- Zr₂HfN (No. 5): OFR2 density of states within about 0.4 eV of the Fermi level 0.634 states/eV per atom